Within HSE06, S vacancy in defect chalcopyrite ZnGa2S4 [I-4] (remark: further charges may be stable) is found to have a transition level ε(2+/0) measured from the VBM of 1.32 eV, a transition level ε(2+/0) measured down from the CBM of 2.23 eV, a transition level ε(0/2−) measured from the VBM of 2.95 eV and a transition level ε(0/2−) measured down from the CBM of 0.60 eV.

Ba on K's site in KBiS2 [R-3m] was studied in HSE06, where its transition level ε(+/0) measured from the VBM equals 2.14 eV and its transition level ε(+/0) measured down from the CBM equals 0.00 eV.

Within r2SCAN with HSE06 band edges, an Al vacancy defect (Vac_{Al}) in CaAl4S7 [Pmn21, #31] (4b position, fractional coordinates 0.25, 0.84, 0.73) is found to have a transition level ε(3+/2+) measured from the VBM of 0.29 eV, a transition level ε(3+/2+) measured down from the CBM of 4.23 eV, a transition level ε(2+/+) measured from the VBM of 0.75 eV, a transition level ε(2+/+) measured down from the CBM of 3.77 eV, a transition level ε(+/−) measured from the VBM of 1.82 eV and a transition level ε(+/−) measured down from the CBM of 2.70 eV.

Within r2SCAN+rVV10 with HSE06 band edges, Ga vacancy in AgCd2GaSe4 [I-42m] (remark: further charges may be stable) is found to have a transition level ε(2−/3−) measured from the VBM of 1.38 eV and a transition level ε(2−/3−) measured down from the CBM of 0.07 eV.

Within r2SCAN with HSE06 band edges, interstitial O in Ca2(Se2O5)(SeO3) [P-1] (remark: further charges may be stable) is found to have a transition level ε(0/−) measured from the VBM of 2.65 eV, a transition level ε(0/−) measured down from the CBM of 2.28 eV, a transition level ε(−/2−) measured from the VBM of 2.76 eV and a transition level ε(−/2−) measured down from the CBM of 2.16 eV.

Within HSE06, O on As's site in In7AlAs8 [F-43m] (site 16e at 0.88 0.88 0.88) is found to have a transition level ε(+/0) measured from the VBM of 0.69 eV and a transition level ε(+/0) measured down from the CBM of 0.00 eV.

A Ni-for-W substitution (Ni_{W}) in Ca3WO6 [R-3, #148] (Wyckoff position 3a (0, 0, 0)) was studied in DD-RSH-CAM, where its transition level ε(+/0) measured from the VBM equals 2.70 eV, its transition level ε(+/0) measured down from the CBM equals 3.75 eV, its transition level ε(0/−) measured from the VBM equals 2.71 eV, its transition level ε(0/−) measured down from the CBM equals 3.74 eV, its transition level ε(−/2−) measured from the VBM equals 3.50 eV and its transition level ε(−/2−) measured down from the CBM equals 2.95 eV.

A F-for-O substitution (F_{O}) in Hg(NO3)(OH) [P21/c, #14] (at (0.11, 0.63, 0.9) on a 4e lattice site) was studied in DD-RSH-CAM, where its transition level ε(+/−) measured from the VBM equals 3.89 eV and its transition level ε(+/−) measured down from the CBM equals 1.97 eV.

W on the Zr site (W_{Zr}) in Zr2WO4(PO4)2 [Pbcn, #60] was studied in HSE06, where its transition level ε(2+/+) measured from the VBM equals 2.40 eV, its transition level ε(2+/+) measured down from the CBM equals 2.87 eV, its transition level ε(+/0) measured from the VBM equals 3.43 eV, its transition level ε(+/0) measured down from the CBM equals 1.84 eV, its transition level ε(0/−) measured from the VBM equals 4.45 eV and its transition level ε(0/−) measured down from the CBM equals 0.82 eV.

Within r2SCAN with HSE06 band edges, a Mg-for-Al substitution (Mg_{Al}) in 4H-AlN (Wyckoff position 2a (0, 0, 0)) (remark: further charges may be stable) is found to have a transition level ε(0/−) measured from the VBM of 1.17 eV and a transition level ε(0/−) measured down from the CBM of 4.14 eV. Measurements on AlN (wurtzite, P63mc) find a defect level above the valence band of 510 meV (for Mg, acceptor activation energy) and a defect level above the valence band of 0.51 eV (for Mg, acceptor).

Within HSE06, Sc on La's site in La2ScAlO6 [P21/c] is found to have a transition level ε(2+/0) measured from the VBM of 0.75 eV, a transition level ε(2+/0) measured down from the CBM of 5.16 eV, a transition level ε(0/−) measured from the VBM of 5.34 eV and a transition level ε(0/−) measured down from the CBM of 0.57 eV.

The F-Al pair (F_{O}–Al_{Zr}) in HfZrO4 [Pc, #7] (ordered mixed crystal) was studied in PBE0, where its transition level ε(+/0) measured from the VBM equals 1.03 eV and its transition level ε(0/−) measured from the VBM equals 5.80 eV.